| compound | symmetry | observed | theory | remark | result |
|---|---|---|---|---|---|
| trigonal selenium | - | hole mass 1.4 m_e (trigonal, density-of-states) | LAK | - | hole mass (harmonic mean over directions) 0.418 m_e |
| Al₇Pd₃ | Im-3m | - | PET-OMat-S (machine-learned potential) | - | formation energy -0.5 eV/atom |
| Fe₃NiP | Pm-3m | - | GGA-PBEsol | doubtful | density of states at the Fermi level 1.200 states/eV per atom; spin polarisation near the Fermi level -71.38 % |
| HfV | P-6m2 | - | AM05 | - | magnetic moment 0.5 μB/atom |